First-principles data

4H-silicon carbide in P63mc, vanadium-for-Si substitution adjacent to a S-for-C substitution, 4H polytype, charge +2, spin 1/2, on the quasi-cubic site of C and the quasi-cubic site of Si, about Cs symmetry, nucleus: Si with 4 C at 1.87 to 1.90 Å, 3.19 Å from the atom with the most spin, mean of 2 alike by PBEsol on HSE06 geometries => local spin population from Voronoi analysis 0.004 electrons
baddeleyite-type hafnium oxide, vacancy–Sc defect pair (V(O)–Sc(Hf)), charge +2, spin 1/2, on the O site with 3 Hf at a mean 2.08 Å, about C1 symmetry, nucleus: Hf with 7 O at 2.04 to 2.31 Å, 2.31 Å from the atom with the most spin by r2SCAN on HSE06 geometries => local spin population from Voronoi analysis -0.009 electrons